Calculated properties

TiWTa₄C₆ (C2/m), +2.4% biaxial strain in the (100) plane / LDA (VWN) / electronic DOS in a window of about ±0.4 eV centered on the Fermi energy: 0.348 states/eV per atom
Sn₂TaS₆ (P3̄m1) / r2SCAN+rVV10 / electronic DOS in a window of about ±0.2 eV centered on the Fermi energy: 0.222 states/eV per atom
ZrO₂ (Pca2₁), -1.5% biaxial strain in the (001) plane, other dimensions held / rigid-ion Morse (force field) / energy relative to the unstrained structure: 12.02 meV atom⁻¹ / mean in-plane stress σ∥ (positive = tensile): -11.67 GPa
GeSiN₂O (Cm) / DFT (LDA) (remark: doubtful) / hole eff. mass (directional harmonic avg.): 2.748 mₑ